According to HISS, a Si dangling bond (backed by two O and one Si) with As in place of the Si near the interface of SiO2 on Si0.75Ge0.25(110) strained to Si (1.4 Å into the a-SiO₂ from interface 1) (remark: one site in one model; not checked against measurements) has a passivation reaction energy (negative if exothermic) exchanging atoms with grey As and Si (Fermi level at mid-gap of Si0.75Ge0.25) of 1.29 eV.